DFT (PBE) run on PbSi3CGe3 (space group Cm) (remark: doubtful) finished: N(E) within ~0.2 eV of EF = 0.049 states/eV per atom
PBE+D3(BJ) run on Hg2PBr (space group R3m) finished: N(E) within ~0.2 eV of EF = 0.129 states/eV per atom
DFT (r2SCAN) run on PtPdTe2Se2 (space group Pm), at 0.5 GPa finished: N(E) within ~0.2 eV of EF = 0.381 states/eV per atom
DFT (PBE) run on FeCoPdNi (space group Pmmm) finished: N(E) within ~0.2 eV of EF = 0.701 states/eV per atom, mean Fermi velocity ⟨vF⟩ = 3.676 10⁵ m/s, near-EF spin polarization = -56.16 %, maximum local spin moment = 2.850 μB
DFT (PBE) run on W2TiCN2 (space group P-6m2) finished: N(E) within ~0.2 eV of EF = 0.248 states/eV per atom
DFT (PBEsol) run on Y2Ca2CAs2 (space group P-6m2), shear strain of +4.5% between the [0001] and [1-100] directions (remark: doubtful) finished: N(E) within ~0.2 eV of EF = 0.107 states/eV per atom
PW91 run on SnTaS3Se, 2D sheet finished: N(E) within ~0.2 eV of EF = 0.367 states/eV per atom
DFT (PBEsol) run on TaLiF3 (space group P6_3/mmc), -2.4% strain along [1-100], no Poisson relaxation finished: N(E) within ~0.2 eV of EF = 0.869 states/eV per atom, E_strained − E_unstrained = 1.595 meV per atom, tension-positive uniaxial stress = -1.284 GPa
DFT (PBEsol) run on rock-salt ZrN (space group Fm-3m) finished: N(E) within ~0.2 eV of EF = 0.337 states/eV per atom, mean Fermi velocity ⟨vF⟩ = 10.10 10⁵ m/s
MS2 run on VTiZrN3 (space group P3m1), uniaxially strained by +0.8% along [1-100] finished: N(E) within ~0.2 eV of EF = 0.502 states/eV per atom
DFT (r2SCAN) run on InAgSi (space group I4mm) finished: N(E) within ~0.2 eV of EF = 0.383 states/eV per atom, mean Fermi velocity ⟨vF⟩ = 10.93 10⁵ m/s
r²SCAN+rVV10 run on Ni5Y (space group P6/mmm) finished: N(E) within ~0.2 eV of EF = 0.724 states/eV per atom, near-EF spin polarization = -53.22 %, maximum local spin moment = 0.446 μB
revPBE run on YCI, sheet finished: N(E) within ~0.2 eV of EF = 0.291 states/eV per atom
DFT (PBE) run on AuS (space group Fm-3m) finished: N(E) within ~0.2 eV of EF = 0.444 states/eV per atom, mean Fermi velocity ⟨vF⟩ = 10.25 10⁵ m/s
BLYP run on NaCl-type SnAs finished: N(E) within ~0.2 eV of EF = 0.389 states/eV per atom, mean Fermi velocity ⟨vF⟩ = 12.76 10⁵ m/s
DFT (r2SCAN) run on GaIn2Te2Se (space group Immm), pressure: 2 GPa finished: N(E) within ~0.2 eV of EF = 0.332 states/eV per atom